Simulation summary

At the r2SCAN+rVV10 level, K2MgSnBr6 (P21/c) shows a K 3p electron count per atom (filled states) of 6.0, a VBM-referenced center of mass of the occupied K 3p partial DOS of -12.56 eV, a Sn 5s electron count per atom (filled states) of 1.9, a VBM-referenced center of mass of the occupied Sn 5s partial DOS of -4.75 eV, a Sn 5p electron count per atom (filled states) of 1.4 and a Br 4p electron count per atom (filled states) of 5.6.
At the r2SCAN+U level, BaAgCoF6 (P1) shows an Ag 4d electron count per atom (filled states) of 10, a VBM-referenced center of mass of the occupied Ag 4d partial DOS of -0.36 eV, a Ba 5p electron count per atom (filled states) of 6.0, a VBM-referenced center of mass of the occupied Ba 5p partial DOS of -9.79 eV, a Co 3d electron count per atom (filled states) of 6.6 and a VBM-referenced center of mass of the occupied Co 3d partial DOS of -5.11 eV.
At the DFT-r2SCAN level, Sc3InGa2 (P4/mmm) shows a Ga 4s electron count per atom (filled states) of 1.2, an occupied Ga 4s band center relative to the Fermi level of -6.61 eV, a Ga 4p electron count per atom (filled states) of 2.4 and an occupied Ga 4p band center relative to the Fermi level of -2.57 eV.
At the r2SCAN+rVV10 level, C40H32N2O4 (P-1) shows a N 2p electron count per atom (filled states) of 3.7 and a VBM-referenced center of mass of the occupied N 2p partial DOS of -5.26 eV.
According to DFT-r2SCAN, Pd4PtCu3 (Pmma) has a Pd 4d electron count per atom (filled states) of 9.4, an occupied Pd 4d band center relative to the Fermi level of -2.69 eV, a Pt 5d electron count per atom (filled states) of 9.0, an occupied Pt 5d band center relative to the Fermi level of -3.12 eV, a Cu 3d electron count per atom (filled states) of 9.8 and an occupied Cu 3d band center relative to the Fermi level of -2.05 eV.
According to r2SCAN+rVV10, C16H20N10O4S2Zn (P-1) has a N 2p electron count per atom (filled states) of 3.7, a VBM-referenced center of mass of the occupied N 2p partial DOS of -4.66 eV, a H 1s electron count per atom (filled states) of 0.6, a VBM-referenced center of mass of the occupied H 1s partial DOS of -6.85 eV, a S 3p electron count per atom (filled states) of 4.3 and a VBM-referenced center of mass of the occupied S 3p partial DOS of -1.61 eV.
At the DFT-r2SCAN level, Ba2MgNiIn6 (R-3m) shows an In 5p electron count per atom (filled states) of 2.4 and an occupied In 5p band center relative to the Fermi level of -2.56 eV.
At the r2SCAN+rVV10 level, CsLi2TlBr6 (P1) shows a Cs 5p electron count per atom (filled states) of 6.0, a VBM-referenced center of mass of the occupied Cs 5p partial DOS of -6.50 eV, a Tl 6s electron count per atom (filled states) of 1.1, a VBM-referenced center of mass of the occupied Tl 6s partial DOS of -5.32 eV, a Tl 6p electron count per atom (filled states) of 1.4 and a Br 4p electron count per atom (filled states) of 5.5.
At the DFT-r2SCAN level, Cu6ScO8Cl (Fm-3m) shows an O 2p electron count per atom (filled states) of 5.0 and an occupied O 2p band center relative to the Fermi level of -4.34 eV.
At the r2SCAN+U level, RbPb2CeCl8 (P2/m) shows a Ce 4f electron count per atom (filled states) of 1.2, a VBM-referenced center of mass of the occupied Ce 4f partial DOS of -0.17 eV, a Cl 3p electron count per atom (filled states) of 5.5 and a VBM-referenced center of mass of the occupied Cl 3p partial DOS of -2.77 eV.
At the DFT-r2SCAN level, Na15Pb4 (I-43d) shows a Pb 6s electron count per atom (filled states) of 1.8, an occupied Pb 6s band center relative to the Fermi level of -7.88 eV, a Pb 6p electron count per atom (filled states) of 3.9 and an occupied Pb 6p band center relative to the Fermi level of -0.88 eV.
According to r2SCAN+rVV10, C20H20N4O18Tb2 (P-1) has a N 2p electron count per atom (filled states) of 3.7, a VBM-referenced center of mass of the occupied N 2p partial DOS of -5.10 eV, a H 1s electron count per atom (filled states) of 0.5, a VBM-referenced center of mass of the occupied H 1s partial DOS of -7.04 eV, a Tb 5d electron count per atom (filled states) of 1.2 and a VBM-referenced center of mass of the occupied Tb 5d partial DOS of -4.65 eV.
At the DFT-r2SCAN level, ZrNbW4 (F-43m) shows a Zr 4d electron count per atom (filled states) of 2.9, an occupied Zr 4d band center relative to the Fermi level of -2.21 eV, a Nb 4d electron count per atom (filled states) of 4.1, an occupied Nb 4d band center relative to the Fermi level of -2.14 eV, a W 5d electron count per atom (filled states) of 5.0 and an occupied W 5d band center relative to the Fermi level of -2.74 eV.
According to r2SCAN+U, 1T-Li2MnO2 has a Mn 3d electron count per atom (filled states) of 5.2, a VBM-referenced center of mass of the occupied Mn 3d partial DOS of -2.60 eV, an O 2p electron count per atom (filled states) of 5.4 and a VBM-referenced center of mass of the occupied O 2p partial DOS of -3.16 eV.
According to DFT-r2SCAN, Ti3TaN2 (Cmcm) has a Ti 3d electron count per atom (filled states) of 2.8, an occupied Ti 3d band center relative to the Fermi level of -2.28 eV, a Ta 5d electron count per atom (filled states) of 3.7, an occupied Ta 5d band center relative to the Fermi level of -2.89 eV, a N 2p electron count per atom (filled states) of 4.1 and an occupied N 2p band center relative to the Fermi level of -5.84 eV.
At the DFT-r2SCAN level, VPt12Al3 (P4/mmm) shows a V 3d electron count per atom (filled states) of 3.7, an occupied V 3d band center relative to the Fermi level of -2.37 eV, a Pt 5d electron count per atom (filled states) of 8.9, an occupied Pt 5d band center relative to the Fermi level of -3.73 eV, an Al 3p electron count per atom (filled states) of 2.1 and an occupied Al 3p band center relative to the Fermi level of -5.08 eV.